Calculated properties

| compound | symmetry | case | theory | solution energy of P [eV] | E_sol(P) at the solubility limit [eV] | volume change per P solute atom [Å^3] |
|---|---|---|---|---|---|---|
| orthorhombic palladium monosilicide | - | P at infinite dilution | r2SCAN meta-GGA | 0.55 | 0.92 | 0.1 |
| fluorite-type cobalt disilicide | #225 | P at infinite dilution | r2SCAN meta-GGA | -0.27 | 0.18 | -1.1 |
| ScTi3N4 | Cmmm | dilute P solute | r2SCAN meta-GGA | 1.08 | 3.01 | 12.1 |
| Co8Pd | #139 | P at infinite dilution | r2SCAN meta-GGA | -0.37 | 1.73 | -5.8 |
| Ti2GeSi3 | Pmmn | dilute P solute | r2SCAN meta-GGA | -0.38 | 0.70 | -3.7 |